First-principles data

crystal  space group  theory  result
orthorhombic ZnBeGeSiN4  No. 26  a search for surface states (r²SCAN)  calculated energy range of the band gap covered by surface states 0.17 eV; calculated extent of occupied surface states into the band gap 0.16 eV; calculated extent of unoccupied surface states into the band gap 0.01 eV
hexagonal HfPt  No. 194  r²SCAN  net magnetic moment μ 0.00 μ_B/atom
triclinic TlZnBO3  No. 2  r²SCAN  mass per unit volume 5.67 g/cm³; energy relative to the most stable decomposition products 27 meV/atom; crystal binding energy relative to isolated atoms 4.88 eV per atom
tetragonal CaTiGe  No. 129  r²SCAN  ΔEf -0.63 eV per atom
tetragonal Ti2Ru4SnGe  No. 123  r²SCAN  net magnetic moment μ 0.00 μ_B/atom
ScPt2In2  Pmmn  r²SCAN  mass per unit volume 10.95 g/cm³; energy relative to the most stable decomposition products 10 meV/atom; crystal binding energy relative to isolated atoms 4.93 eV per atom; DOS(EF) 0.46 per eV per atom
CsGa(SeO4)2  P-3  HSE06  calculated smallest direct gap 5.52 eV
rock-salt SrSe  No. 225  r²SCAN+rVV10  Debye velocity vD 2.85 km/s; highest acoustic velocity v_max over all propagation directions 4.93 km/s; speed of the slowest acoustic mode in its slowest direction 2.24 km/s; polycrystalline acoustic impedance 20.0 MRayl; κ_min (Cahill, 300 K) 0.52 W m-1 K-1